Calculated properties

Crystal, Case, Theory, Result
gaseous TeMe(OMe), -, PBE0-D3(BJ), "dipole moment 1.72 D; HOMO energy, E_HOMO -5.93 eV; calculated HOMO/LUMO gap, ΔEH-L 4.56 eV; vibrational zero-point energy 204.6 kJ mol⁻¹; entropy at 298 K and standard pressure 350 J/(mol K); harmonic ν̃ of the most intense IR band 1084 cm⁻¹"
an isolated pair of neutral Ne and Sc atoms, "lowest electronic state found, positive if the Sc end is positive", scalar-relativistic r2SCAN, dipole moment with the atoms 0.125 Å apart -1.77 D; dipole moment with the atoms 0.15 Å apart -2.23 D; dipole moment with the atoms 0.2 Å apart -2.64 D; dipole moment with the atoms 0.25 Å apart 2.99 D; dipole moment with the atoms 0.3 Å apart 1.72 D; dipole moment with the atoms 0.35 Å apart 1.03 D
gaseous InMe(NMe3), name: methyl(trimethylamine)indium, ωB97M-V without VV10//ωB97X-D3(BJ), dipole moment 3.44 D
gaseous Nb(NtBu)Br3, -, PBE0-D3(BJ), "dipole moment 2.95 D; HOMO energy, E_HOMO -7.91 eV; calculated HOMO/LUMO gap, ΔEH-L 5.27 eV; vibrational zero-point energy 339.7 kJ mol⁻¹; entropy at 298 K and standard pressure 498 J/(mol K); harmonic ν̃ of the most intense IR band 1308 cm⁻¹"